Calculated properties

Within r²SCAN+rVV10, ZrPt2S2Se4 [C2/m, no. 12] is found to have a mean distance from the Pt site to its 6 nearest neighbours of 2.468 Å.